When the recoil ejection of AlF from the surface of fluorinated α-Al2O3(1-102), with 8.2 terminal F and 8.2 bridging F per nm² (kick along the outward normal to the group AlF as a whole with ligands that it shared with its neighbours, which has 5 Al-O and 2 F-Al bonds to the surface and whose Al lies 3.19 Å below the highest atom, 1.22 nm² cell at 0 K) is calculated with r2SCAN, the mean length of its Al-O bonds to the surface (before the kick) is 1.90 Å, the mean length of its F-Al bonds to the surface (before the kick) is 1.94 Å, the Al-F bond length within the group (before the kick) is 1.94 Å, the sum of Bader charges over the group's atoms prior to recoil is 1.61 e, the net atomic charge from Bader analysis of the Al atom about to be kicked is 2.51 e and the mean Bader charge on the bonded Al neighbors before the kick is 2.52 e.